Formula; Symmetry; System; Theory; Remark; Result
CoNi5Rh4; C2/m; -; PBEsol; -; "density of states within about 0.2 eV of the Fermi level 1.593 states/eV per atom; spin polarisation near the Fermi level -12.09 %; largest spin moment on one atom 1.726 μB"
HfPV2; Cmcm; -; HSE06; -; density of states within about 0.2 eV of the Fermi level 0.344 states/eV per atom
NiRuSc2; Fm-3m; (110) surface plane, t_film = 4.4 Å; PBEsol; doubtful; density of states within about 0.2 eV of the Fermi level 0.682 states/eV per atom
U2PN2; P-3m1; (10-11) surface, 11.6 Å film; optPBE-vdW; doubtful: the average over energy may be far from the value at the Fermi level itself, and can even change the other way; density of states within about 0.2 eV of the Fermi level 1.648 states/eV per atom
ScZnIn2; Cmcm; (001) surface, 5.0 Å film; HSE06; doubtful; density of states within about 0.2 eV of the Fermi level 0.540 states/eV per atom
B2CRh2Y; I4/mmm; -; SCAN+rVV10; -; density of states within about 0.2 eV of the Fermi level 0.318 states/eV per atom
Ca2Mg3La; P4/mmm; -; HSE12s; -; density of states within about 0.2 eV of the Fermi level 0.835 states/eV per atom
Al2Pt8Rh; C2/m; (001) surface plane, t_film = 5.9 Å; HSE06; -; density of states within about 0.2 eV of the Fermi level 0.550 states/eV per atom